Crystal  Space group  Case  Theory  Result
ZnSiN2  I-42d  -  r2SCAN  density ρ 4.93 g/cm³; energy above the convex hull of competing phases 7 meV per atom; cohesive energy (E$_{coh}$) 4.88 eV/atom
monoclinic HfTiO$_2$S$_2$  P2$_1$, No. 4  -  r2SCAN+rVV10  density ρ 6.32 g/cm³; energy above the convex hull of competing phases 94 meV per atom; cohesive energy (E$_{coh}$) 6.50 eV/atom
orthorhombic BaTa$_3$Nb$_5$O$_{14}$  Pmc2$_1$, No. 26  -  r2SCAN  density ρ 7.93 g/cm³; energy above the convex hull of competing phases -20 meV per atom; cohesive energy (E$_{coh}$) 7.09 eV/atom
trigonal SrCaAg$_2$As$_2$  P$\bar{3}$m1, No. 164  -  rev-vdW-DF2  density ρ 5.85 g/cm³; energy above the convex hull of competing phases 24 meV per atom
cubic VFeRuAl  F$\bar{4}$3m, No. 216  -  r2SCAN  density ρ 7.89 g/cm³; energy above the convex hull of competing phases 30 meV per atom; cohesive energy (E$_{coh}$) 5.28 eV/atom
NbMoN  I41md  -  r2SCAN  density ρ 8.93 g/cm³; energy above the convex hull of competing phases 212 meV per atom; cohesive energy (E$_{coh}$) 6.30 eV/atom; DOS at the Fermi level 0.35 per eV per atom
Ru4ZnSi3  R-3m  -  r2SCAN  density ρ 9.19 g/cm³; energy above the convex hull of competing phases -16 meV per atom; cohesive energy (E$_{coh}$) 5.65 eV/atom; DOS at the Fermi level 0.36 per eV per atom
trigonal LiAlGeSi$_6$As$_2$  P3m1, No. 156  -  r2SCAN  density ρ 3.05 g/cm³; energy above the convex hull of competing phases 46 meV per atom; cohesive energy (E$_{coh}$) 4.08 eV/atom
cubic Li$_{16}$Cu$_5$Al$_{11}$  F$\bar{4}$3m, No. 216  -  r2SCAN  density ρ 2.62 g/cm³; energy above the convex hull of competing phases 11 meV per atom; cohesive energy (E$_{coh}$) 2.84 eV/atom; DOS at the Fermi level 0.23 per eV per atom
orthorhombic CsBaSb  Pnma, No. 62  -  r2SCAN+rVV10  density ρ 4.59 g/cm³; energy above the convex hull of competing phases -45 meV per atom; cohesive energy (E$_{coh}$) 2.94 eV/atom
monoclinic LiBe$_2$BO$_4$  Pc, No. 7  -  r2SCAN  density ρ 2.97 g/cm³; cohesive energy (E$_{coh}$) 6.07 eV/atom
triclinic HfB$_2$O$_5$  P$\bar{1}$, No. 2  -  r2SCAN  density ρ 5.54 g/cm³; cohesive energy (E$_{coh}$) 7.12 eV/atom
hexagonal BaGaO$_3$  P6$_3$/mmc, No. 194  spin-unpolarized  r2SCAN  density ρ 6.31 g/cm³; cohesive energy (E$_{coh}$) 4.80 eV/atom; DOS at the Fermi level 1.097 per eV per atom
orthorhombic Rb$_2$TlCdGaSe$_4$  P2$_1$2$_1$2$_1$, No. 19  -  r2SCAN  density ρ 5.02 g/cm³; energy above the convex hull of competing phases 16 meV per atom; cohesive energy (E$_{coh}$) 2.95 eV/atom
Nb4Ni8Zn3Al  Pm-3m  -  r2SCAN  density ρ 8.51 g/cm³; energy above the convex hull of competing phases 29 meV per atom; cohesive energy (E$_{coh}$) 4.72 eV/atom; DOS at the Fermi level 0.93 per eV per atom
cubic Ta$_6$CoSb  Pm$\bar{3}$, No. 200  -  r2SCAN  density ρ 15.07 g/cm³; energy above the convex hull of competing phases 148 meV per atom; cohesive energy (E$_{coh}$) 6.89 eV/atom; DOS at the Fermi level 1.02 per eV per atom